DFT results

Al3Cs (#119) | r2SCAN | volumetric mass density: 3.17 g cm⁻³ | energy above the lowest-energy combination of other phases: 11 meV/atom | cohesion energy: 2.87 eV per atom
TiHf2Sb (#82) | r2SCAN | volumetric mass density: 10.37 g cm⁻³ | energy above the lowest-energy combination of other phases: 36 meV/atom | cohesion energy: 5.41 eV per atom | DOS at EF: 0.65 per eV per atom
AlKTe2 (#122) | r2SCAN | volumetric mass density: 3.67 g cm⁻³ | cohesion energy: 3.18 eV per atom
NiYAs (#187) | r2SCAN | volumetric mass density: 6.75 g cm⁻³ | energy above the lowest-energy combination of other phases: 44 meV/atom | cohesion energy: 5.05 eV per atom | DOS at EF: 0.48 per eV per atom
ScHo3As4 (#221) | r2SCAN | volumetric mass density: 7.48 g cm⁻³ | energy above the lowest-energy combination of other phases: 25 meV/atom | DOS at EF: 0.09 per eV per atom
TaAcO4 (#36) | r2SCAN | volumetric mass density: 9.18 g cm⁻³ | energy above the lowest-energy combination of other phases: -86 meV/atom | cohesion energy: 7.34 eV per atom
matlockite PbClF | r2SCAN | volumetric mass density: 7.07 g cm⁻³ [expt.: density 7.111 g/cm³ (matlockite, X-ray density)]
SnCl2F2 (#13) | rev-vdW-DF2 | volumetric mass density: 3.32 g cm⁻³ | energy above the lowest-energy combination of other phases: 19 meV/atom
AgBaBr3 (#63) | r2SCAN+rVV10 | volumetric mass density: 5.40 g cm⁻³ | energy above the lowest-energy combination of other phases: 17 meV/atom | cohesion energy: 3.66 eV per atom
Cs2TeSeS (#62) | r2SCAN+rVV10 | volumetric mass density: 4.57 g cm⁻³ | energy above the lowest-energy combination of other phases: 20 meV/atom | cohesion energy: 2.99 eV per atom
Sr2C6P (#187) | r2SCAN+rVV10 | volumetric mass density: 3.34 g cm⁻³ | energy above the lowest-energy combination of other phases: 53 meV/atom | cohesion energy: 6.37 eV per atom | DOS at EF: 0.18 per eV per atom
YRh3H (Pm-3m) | r2SCAN | volumetric mass density: 9.94 g cm⁻³ | energy above the lowest-energy combination of other phases: 40 meV/atom | cohesion energy: 5.06 eV per atom | DOS at EF: 0.67 per eV per atom
TlInSe2 (Fd-3m) | r2SCAN+rVV10 | volumetric mass density: 7.52 g cm⁻³ | energy above the lowest-energy combination of other phases: 62 meV/atom | cohesion energy: 3.20 eV per atom [expt.: TlInSe2 (tetragonal, I4/mcm): density 7.18 g/cm³ (single crystal, 293 K)]
Al2NaB4 (#71) | PBEsol | volumetric mass density: 2.86 g cm⁻³ | DOS at EF: 0.13 per eV per atom
chalcopyrite ZnSiP2 | r2SCAN | volumetric mass density: 3.41 g cm⁻³ | energy above the lowest-energy combination of other phases: -156 meV/atom | cohesion energy: 3.63 eV per atom [expt.: density 3.39 g/cm³ (X-ray)]
MgTb2SrO5 (#71) | r2SCAN | volumetric mass density: 7.02 g cm⁻³ | energy above the lowest-energy combination of other phases: 58 meV/atom
RuAsTe (#14) | r2SCAN | volumetric mass density: 8.44 g cm⁻³ | energy above the lowest-energy combination of other phases: 136 meV/atom | cohesion energy: 4.15 eV per atom [expt.: density 8.58 g/cm³ (arsenopyrite type, 298 K, X-ray density)]
GaPdO2 (#194) | r2SCAN | volumetric mass density: 7.66 g cm⁻³ | energy above the lowest-energy combination of other phases: 22 meV/atom | cohesion energy: 4.58 eV per atom | DOS at EF: 0.11 per eV per atom
hexagonal TiBaO3 (#194) | r2SCAN | volumetric mass density: 5.86 g cm⁻³ | energy above the lowest-energy combination of other phases: 8 meV/atom | cohesion energy: 6.45 eV per atom [expt.: density 5.806 g/cm³ (hexagonal)]
Zn2NbGe (#139) | r2SCAN | volumetric mass density: 7.90 g cm⁻³ | cohesion energy: 3.46 eV per atom | DOS at EF: 0.408 per eV per atom
cubic ZrSrO3 | r2SCAN+rVV10 | volumetric mass density: 5.32 g cm⁻³ | energy above the lowest-energy combination of other phases: 54 meV/atom | cohesion energy: 6.89 eV per atom [expt.: density 5.48 g/cm³ (cubic perovskite, pycnometry)]
SrCuScTe3 (Cmcm) | r2SCAN+rVV10 | volumetric mass density: 5.83 g cm⁻³ | energy above the lowest-energy combination of other phases: -7 meV/atom | cohesion energy: 4.27 eV per atom
β-B2O3 (#36) | r2SCAN+rVV10 | volumetric mass density: 3.14 g cm⁻³ | energy above the lowest-energy combination of other phases: 9 meV/atom | cohesion energy: 6.76 eV per atom [expt.: density 3.11 g/cm³ (B2O3-II); B2O3 (hexagonal, P3121): cohesive energy 6.4718 eV per atom (0 K)]
PtCu (P4/mmm) | r2SCAN | volumetric mass density: 15.93 g cm⁻³ | energy above the lowest-energy combination of other phases: 31 meV/atom | cohesion energy: 4.94 eV per atom | DOS at EF: 0.79 per eV per atom [expt.: PtCu (rhombohedral mineral, R-3m): density 15.63 g/cm³ (calculated from X-ray cell)]
NaBrF4 (I4/mcm) | r2SCAN+rVV10 | volumetric mass density: 3.59 g cm⁻³ | energy above the lowest-energy combination of other phases: -82 meV/atom | cohesion energy: 2.74 eV per atom
Ba2NH (#166) | r2SCAN | volumetric mass density: 5.11 g cm⁻³ | energy above the lowest-energy combination of other phases: 7 meV/atom | cohesion energy: 3.47 eV per atom
shandite-type Sn2Rh3S2 | r2SCAN+rVV10 | volumetric mass density: 8.25 g cm⁻³ | energy above the lowest-energy combination of other phases: 13 meV/atom | cohesion energy: 4.94 eV per atom | DOS at EF: 0.54 per eV per atom [expt.: density 8.243 g/cm³ (trigonal, X-ray density)]
Bi2AuLa (#129) | r2SCAN+rVV10 | volumetric mass density: 11.32 g cm⁻³ | energy above the lowest-energy combination of other phases: 52 meV/atom | cohesion energy: 3.99 eV per atom | DOS at EF: 0.32 per eV per atom
LiZnGa (P-6m2) | r2SCAN | volumetric mass density: 5.05 g cm⁻³ | energy above the lowest-energy combination of other phases: 24 meV/atom | cohesion energy: 2.20 eV per atom | DOS at EF: 0.23 per eV per atom
Ni3Mn12CrSi26 (#1) | r2SCAN | volumetric mass density: 5.35 g cm⁻³ | cohesion energy: 4.42 eV per atom | DOS at EF: 0.00 per eV per atom
LiSb5S8 (#2) | r2SCAN+rVV10 | volumetric mass density: 4.28 g cm⁻³ | energy above the lowest-energy combination of other phases: 2 meV/atom | cohesion energy: 3.32 eV per atom
HgIn (P-6m2) | r2SCAN | volumetric mass density: 10.03 g cm⁻³ | energy above the lowest-energy combination of other phases: 35 meV/atom | cohesion energy: 1.42 eV per atom | DOS at EF: 0.38 per eV per atom